Simulation summary

crystal, symmetry, system, functional, remark, result
S1 Sn1, P-6m2, -, AM05, -, density of electronic states g(E) within roughly 0.2 eV on either side of the Fermi level 0.258 states/eV per atom; mean magnitude of the group velocity on the Fermi surface 7.160 10⁵ m/s
S6 Sn2 W1, -, two-dimensional structure, revPBE, doubtful, density of electronic states g(E) within roughly 0.2 eV on either side of the Fermi level 0.414 states/eV per atom
Mo1 N2 Nb1, P-3m1, "under biaxial strain of +3% in the (11-20) plane, other dimensions fixed", WC, -, density of electronic states g(E) within roughly 0.2 eV on either side of the Fermi level 0.437 states/eV per atom
Mo1 Re1 S3 Te1, P3m1, (0001) plane strained biaxially by -0.5%, PBE+D3(BJ), -, density of electronic states g(E) within roughly 0.2 eV on either side of the Fermi level 0.335 states/eV per atom; strain energy Es 0.684 meV atom⁻¹; half-trace of the in-plane stress tensor (compression negative) -1.196 GPa